Computed values

compound; space group; functional; cell volume per atom [Å^3/atom]
LiNO3; R-3c, no. 167; r²SCAN+rVV10; 9.2
Ho3P2Se; P-3m1, no. 164; r2SCAN meta-GGA; 22.7